orthorhombic YP$_3$O$_9$ in C222$_1$, #20 by r²SCAN => density 3.29 g/cm³, energy above competing phases 11 meV/atom, cohesive energy 5.79 eV/atom
Li2MgSiTe4 in I-42m by the study of doping limits (r2SCAN+rVV10, against HSE06's band edges) => p-type doping limit above the valence-band top 0.76 eV, n-type doping limit below the conduction-band bottom 0.89 eV, lower doping limit 0.76 eV
Fe3CuAl4 in P4/mmm by r²SCAN => shear modulus 86 GPa, Young's modulus 214 GPa
BaSrTi2Si2O10 in Pc, (100) surface by r²SCAN => surface energy 0.42 J/m²
tetragonal strontium scandium ruthenium antimonide (SrSc$_4$Ru$_3$Sb) in P4/nmm, #129 by r²SCAN => shear modulus 41 GPa, Young's modulus 106 GPa
hexagonal Hf-Co-Cu compound Hf$_3$CoCu$_5$ in P-62m, #189 by r2SCAN+rVV10 => theoretical band gap 0.00 eV
NaGdCd10O8S4 in P1 by r²SCAN => volume 19.0 Å³ per atom
Zr2GeAs in Cmcm by r²SCAN => energy of formation -1.06 eV per atom
trigonal rubidium scandium hafnium nitride (RbSc$_3$Hf$_2$N$_6$) in P-3m1, #164, element: Rb by r2SCAN, harmonic => lowest optical phonon at Γ (negative if imaginary) by r2SCAN 50 cm⁻¹, highest phonon at Γ without the LO shift by r2SCAN 657 cm⁻¹, lowest phonon among the waves that double the cell (negative if imaginary) by r2SCAN 26 cm⁻¹, most imaginary phonon (negative, or 0 if there is none) by r2SCAN 0 cm⁻¹, top of the phonon spectrum by r2SCAN 679 cm⁻¹, mean phonon frequency by r2SCAN 348 cm⁻¹
hexagonal yttrium gallium nitride (Y$_4$GaN$_3$) in P6$_3$/mmc, #194, (10-12) surface plane by r²SCAN => surface energy 1.47 J/m²
Bi3Ga2IrO9 in P-1 by HSE06+D3 => theoretical band gap 2.06 eV
orthorhombic ZnNiGeO$_4$ in Imma, #74 by r2SCAN+U => theoretical band gap 1.84 eV
monoclinic Rh$_2$Ge$_3$O$_9$ in C2/c, #15 by HSE => theoretical least direct gap 2.98 eV
rhombohedral LaZn$_3$AlTi$_3$O$_{12}$ in R-3, #148 by r²SCAN => energy of formation -2.62 eV per atom
V2Re in I4/mmm by r²SCAN => energy of formation -0.40 eV per atom
rhombohedral GaAl$_2$GeSiAs$_3$ in R3m, #160 by r²SCAN => theoretical least direct gap 0.83 eV